First-principles data

According to PBEsol on r²SCAN geometries, the mean line of the regular W atoms inside the electrode in a stack of W(110)/m-HfO2(010)/W(110) stack with 5.6 extra O atoms per nm² (remark: one small model of the interface) has a standard deviation of the initial-state W 4f core-level shift across atoms of 0.03 eV.